Computed values

Crystal & Symmetry & System & Theory & Remark & Result \\
\hline
hexagonal lanthanum oxide & - & pair made of a Hf substitutional on La and a Zr substitutional on La, Q = +1, S = 1/2, point group ~Cs & DD-PBE0 on HSE06 geometries & this charge is never the stable one & total spin population on the Hf atoms 0.01 electrons; total spin population on the La atoms 0.37 electrons; total spin population on the O atoms 0.45 electrons; total spin population on the Zr atoms 0.18 electrons \\
reactant complex of the gas-phase abstraction Si(CH3)3(N(CH3)2) + Br → Si(CH3)3(N(CH2)(CH3)) + HBr & - & doublet state & r2SCAN-D4//ωB97X-D3(BJ) & not checked against measurements & enthalpy minus the summed enthalpies of the isolated reactants, all at 298 K -92.6 kJ mol⁻¹ \\
4H-silicon carbide & - & pair made of a F substitutional on C and a vanadium substitutional on Si, 4H polytype, charge 0, spin 1, on the hexagonal site of Si and the quasi-cubic site of C, about Cs symmetry, nucleus: Si with 4 C at 1.86 to 1.89 Å, 3.05 Å from the atom with the most spin, mean of 2 alike & PBEsol on HSE06 geometries & - & spin density integrated over the atom's Voronoi cell 0.008 electrons \\
wurtzite zinc oxide & - & pair made of an Ag substitutional on Zn and a Zn-site vacancy, most stable geometry for each charge state & HSE06 & not checked against measurements & formation energy relative to the unstrained crystal at -1.5% hydrostatic volume strain, charge -2, Fermi energy at the valence band edge 78 meV; formation energy relative to the unstrained crystal at +1.5% hydrostatic volume strain, charge -2, Fermi energy at the valence band edge -100 meV; formation energy at -2% (001) biaxial strain relative to the unstrained crystal, charge state -2, Fermi level at the valence band maximum 80 meV; formation energy at +2% (001) biaxial strain relative to the unstrained crystal, charge state -2, Fermi level at the valence band maximum -209 meV; formation enthalpy change of the defect in charge state -2 with uniaxial loading along [100] to -1% strain, preferred orientation, Fermi energy at the valence-band edge -19 meV; formation enthalpy change of the defect in charge state -2 with uniaxial loading along [100] to +1% strain, preferred orientation, Fermi energy at the valence-band edge -62 meV \\
bare rutile TiO2(110) & - & ordered monolayer of the carboxylic acid C3H6O2 (R-COOH → RCOO* + H*, R = ethyl, H* on a surface anion), 2.61 molecules per nm², 1 per cell & BEEF-vdW on rev-vdW-DF2 geometries & this kind of calculation missed its lab check; sensitive to the slab's thickness; such changes were mostly too negative & WF shift vs. uncoated substrate (flat-band vacuum-level step) -1.53 eV \\
freestanding ZrO$_2$ membrane with (010) faces and 6 cation layers, derived from the polar oIII polymorph (Pca2_1) & - & polar c axis, coverage of 2 H$_2$O per 27 Å² on each face & one-shot HSE06 on r2SCAN+rVV10 orbitals and geometries & the same calculation in r2SCAN+rVV10 missed its lab check; the bare film is only metastable & ΔE per adsorbed H$_2$O with respect to the clean film (negative when adsorption is favored) -1.506 eV \\
β-silicon nitride & P6$_3$/m & Pd substitutional on Si, charge -2, spin 1, about Cs symmetry, nucleus: Si with 4 N at 1.66 to 1.75 Å, 3.19 Å from the atom with the most spin, mean of 2 alike & DD-PBE0 on HSE06 geometries & the isotropic part lacks core polarization & ²⁹Si Fermi contact term 4.23 MHz; ²⁹Si anisotropic HFCC A$_{aniso}$ (A∥ = A$_{iso}$ + 2A_aniso) -0.66 MHz \\
parallel-stacked bilayer BN sliding from the Ab Bc to the Ab Ca configuration & - & under +2% biaxial strain, stacking listed bottom to top, anions in uppercase & rev-vdW-DF2 & not checked against measurements; this method probably binds layers somewhat too strongly & energy per unit area required to separate the layers 19.64 meV/Å^2; sliding barrier ΔE 4.56 meV per unit cell; activation energy per unit area for layer sliding 0.804 meV/Å^2 \\
gas-phase ligand exchange MoOF₄ + (CH₃)₂NNH₂ → MoO(CH₃N(CH₃)NH)F₃ + HF & - & - & transition-state theory with Eckart tunneling on PW6B95-D3(BJ)//ωB97X-D3(BJ) & the same calculation in ωB97M-V missed its lab check on rates; overstated, as the saddle lies below the reactants & log10 of the high-pressure-limit rate constant (cm³ molecule⁻¹ s⁻¹) at 100 °C -12.0; log10 of the high-pressure-limit rate constant (cm³ molecule⁻¹ s⁻¹) at 200 °C -12.8; log10 of the high-pressure-limit rate constant (cm³ molecule⁻¹ s⁻¹) at 300 °C -13.2; log10 of the high-pressure-limit rate constant (cm³ molecule⁻¹ s⁻¹) at 400 °C -13.5 \\
Al$_2$O$_3$ (amorphous, initially bare) after HBr adsorption to a surface coverage of 0.9 per square nanometer & - & 1.11 nm^2 surface supercell & r2SCAN+rVV10 & a rebuilt layer, which a real surface needn't reach; from a provisional projection; one patch of a glass that a learned potential made & arithmetic mean of the H-O ICOHP over added H atoms bonded to 1 O -9.24 eV; average H–O ICOBI of added H atoms coordinated to 1 O 0.80 \\
reaction ZrCl$_4$(g) + Si$_2$Cl$_6$(g) → Zr(SiCl$_3$)Cl$_3$(g) + SiCl$_4$(g) & - & - & ωB97X-D3(BJ) & an atom bridges the metal and another atom in the product & entropy change of the reaction at 298 K and 1 bar 11.3 J/(mol K); ΔZPE of reaction -0.5 kJ mol⁻¹ \\
a-In-Zn-O (cation ratio In:Zn = 5:1) & - & O atom (of a hydroxyl; neighbours In at 2.14 Å (which has 4 O), In at 2.20 Å (5 O), In at 2.58 Å (6 O); H at 1.002 Å; 1.0 Å from the defect) at an O vacancy holding two H (charge +2; as one H on metal and a hydroxyl; the missing O was bonded to 3 In; nearest metals In at 1.9 Å, In at 2.2 Å, In at 2.7 Å, In at 3.1 Å and In at 3.3 Å) & HSE06 on r2SCAN geometries & such values missed their lab check; a learned potential made the glass & C_Q (e²qQ/h) of ¹⁷O -3.74 MHz; electric-field-gradient (EFG) asymmetry η 0.55 \\